Calculated properties

Task: estimate the r2SCAN on r2SCAN+rVV10 geometries result for one Xe atom in a-SiCN:H (21 at.% H, Si46N32C26H28) (lowest-energy solute site in one amorphous cell, centred 2.56 Å from the nearest atom of the solute-free host, minimum solute–host separation r(Xe–H) = 2.65 Å) (remark: not checked against measurements; the glass is a bond-switching model).
Answer: solution energy (from the free gas, negative if bound) 0.06 eV

Q: What does RPBE on rescaled r2SCAN geometries give for interstitial chlorine in TiSi2 (titanium disilicide) [Fddd] (energetically most favorable site, Cl dislodges Si and takes its place, 5 Ti and 10 Si around Cl, host Si moved off regular sites, for HCl decomposing to dissolved Cl and free H2) (remark: not checked against measurements)?
A: The solution energy (without zero-point energy) is 4.75 eV and the solution energy (with zero-point energy from r2SCAN) is 4.75 eV.

Q: What does PBEsol on r2SCAN geometries give for an Al atom dissolved interstitially in amorphous Ta50C25N25 (initially placed in the largest voids and relaxed, averaged over sites) (remark: not checked against measurements; a learned potential made the glass; the glass settled further at some sites)?
A: The solution energy (against bulk Al) is -0.07 eV.

Q: What does DFT-r2SCAN give for substitutional aluminum in W (tungsten) [Im-3m] (remark: not checked against measurements)?
A: The solution energy (against bulk Al) is -0.05 eV.

Task: estimate the PBEsol on r2SCAN geometries result for an Al atom dissolved interstitially in amorphous MgAl2O4 (charge +1, Fermi level at the gap centre, ⟨lowest-energy site⟩ averaged over the simulation cells) (remark: not checked against measurements; a learned potential made the glass).
Answer: solution energy (against bulk Al) 0.44 eV and solution energy (against a free Al atom) -3.37 eV

Q: What does DD-PBE0 on r2SCAN geometries give for one excess Al atom in methyl-terminated silicate glass (SiCOH) having 2 methyl groups per 3 Si atoms (defect charge 0, energetically preferred site of each cell, arithmetic mean over cells) (remark: not checked against measurements; the glass is a bond-switching model)?
A: The solution energy (against a free Al atom) is -1.11 eV.

Task: estimate the PBEsol on r2SCAN geometries result for Cu on W's site in W2C [P-31m] (rich limits set by the pure elements or spontaneous vacancies, ignoring other compounds) (remark: not checked against measurements).
Answer: solution energy (W-rich, Cu from bulk Cu) 1.28 eV and solution energy (C-rich, Cu from bulk Cu) 1.18 eV

Q: What does PBEsol on r2SCAN geometries give for magnesium on the titanium site in TiAl3 (titanium trialuminide) [I4/mmm] (remark: not checked against measurements)?
A: The solution energy (against bulk Mg and bulk Ti) is 2.06 eV.

Task: estimate the PBEsol on r2SCAN geometries result for molybdenum on the titanium site in TiN (titanium nitride) [Fm-3m] (chemical-potential range limited by precipitation of the pure elements or by vacancies forming spontaneously, without other compounds as competing phases) (remark: not checked against measurements).
Answer: solution energy (Ti-rich, Mo from bulk Mo) 1.92 eV and solution energy (N-rich, Mo from bulk Mo) -0.62 eV

Q: What does DFT-r2SCAN give for an Rh atom dissolved interstitially in amorphous Hf41Si11N48 (initially placed in the largest voids and relaxed, averaged over sites) (remark: not checked against measurements; a learned potential made the glass)?
A: The solution energy (against bulk Rh) is -0.72 eV.

Task: estimate the DFT-r2SCAN result for nickel on the carbon site in TaC (tantalum carbide) [Fm-3m] (remark: not checked against measurements).
Answer: solution energy (against bulk Ni and diamond) 2.53 eV

Q: What does DFT-r2SCAN give for Mn on Ti's site in TiAlN2 [I41/amd] (an ordered alloy) (remark: not checked against measurements)?
A: The solution energy (against bulk Mn and bulk Ti) is 2.67 eV.

Q: What does DFT-r2SCAN give for copper on the silicon site in WSi2 (tungsten disilicide) [I4/mmm] (remark: not checked against measurements; may not be converged with the cell's size)?
A: The solution energy (against bulk Cu and bulk Si) is 1.12 eV.

Q: What does optB86b-vdW on r2SCAN geometries give for tungsten on the ruthenium site in RuTi [Pm-3m] (remark: not checked against measurements)?
A: The solution energy (against bulk W and bulk Ru) is 1.24 eV.

Q: What does optB86b-vdW on r2SCAN geometries give for interstitial cobalt in Ta (tantalum) [P42/mnm] (remark: not checked against measurements)?
A: The solution energy (against bulk Co) is 1.14 eV.

Task: estimate the optB86b-vdW on r2SCAN geometries result for silicon on the titanium site in TiC (titanium carbide) [Fm-3m] (chemical-potential range limited by precipitation of the pure elements or by vacancies forming spontaneously, without other compounds as competing phases) (remark: not checked against measurements).
Answer: solution energy (Ti-rich, Si from bulk Si) 3.24 eV and solution energy (C-rich, Si from bulk Si) 2.38 eV

Task: estimate the PBEsol on r2SCAN geometries result for copper on the scandium site in Al3Sc (scandium trialuminide) [Pm-3m] (chemical-potential range limited by precipitation of the pure elements or by vacancies forming spontaneously, without other compounds as competing phases) (remark: not checked against measurements).
Answer: solution energy (Al-rich, Cu from bulk Cu) 0.74 eV and solution energy (Sc-rich, Cu from bulk Cu) 2.63 eV

Q: What does optB86b-vdW on r2SCAN geometries give for interstitial copper in NiSi (nickel monosilicide) [Pnma] (remark: not checked against measurements; it pushes an atom of Ni off its site)?
A: The solution energy (against bulk Cu) is 1.70 eV.

Task: estimate the r2SCAN+rVV10 on rescaled r2SCAN geometries result for interstitial fluorine in NbAl3 (niobium trialuminide) [I4/mmm] (ground-state configuration, F adjacent to 2 Al and 1 Nb, for HF reacting to give dissolved F and free H2) (remark: not checked against measurements).
Answer: solution energy (without zero-point energy) 2.05 eV and solution energy (with zero-point energy from r2SCAN) 2.01 eV

Q: What does PBEsol on r2SCAN geometries give for gold on the aluminum site in RuAl (ruthenium aluminide) [Pm-3m] (remark: not checked against measurements)?
A: The solution energy (against bulk Au and bulk Al) is 2.58 eV.

Task: estimate the PBEsol on r2SCAN geometries result for a single interstitial Li atom in a-SiBCN:H with 8% H (charge +1, Fermi level at the gap centre, ⟨lowest-energy site⟩ averaged over the simulation cells) (remark: not checked against measurements; the glass is a bond-switching model; the guest binds to a flaw of the glass in some cells; the glass settled further in some cells).
Answer: solution energy (against bulk Li) -1.53 eV and solution energy (against a free Li atom) -3.21 eV

Task: estimate the HSE06 on r2SCAN geometries result for an interstitial Pb in fluorinated silica glass (SiOF) containing 7% F (charge +1, Fermi level at the gap centre, ⟨lowest-energy site⟩ averaged over the simulation cells) (remark: not checked against measurements; the glass is a bond-switching model).
Answer: solution energy (against a free Pb atom) -1.26 eV

Q: What does HSE06 on r2SCAN geometries give for an Li atom dissolved interstitially in amorphous GeO2 (charge +1, Fermi level at the gap centre, ⟨lowest-energy site⟩ averaged over the simulation cells) (remark: not checked against measurements; a learned potential made the glass)?
A: The solution energy (against a free Li atom) is -5.19 eV.

Q: What does RPBE on r2SCAN geometries give for an B atom dissolved interstitially in amorphous Ti42C17N41 (initially placed in the largest voids and relaxed, averaged over sites) (remark: not checked against measurements; a learned potential made the glass)?
A: The solution energy (against bulk B) is -0.08 eV.